Simulation summary

tetragonal Co4NbNTe4 (I4/m); r2SCAN; density 7.25 g/cm³; energy above the lowest-energy combination of other phases 238 meV/atom; cohesive energy Ec 4.05 eV per atom; N(EF) 0.17 per eV per atom
hexagonal zirconium oxide (Zr2O) (P63/mmc); r2SCAN; magnetization M 0.00 μB/atom
orthorhombic WMoTeSe3 (Pmn21); HSE06; magnetization M 0.00 μB/atom
rhombohedral calcium tin sulfide (CaSnS2) (R-3m); HSE06+D3; average volume per atom 23.2 A^3/atom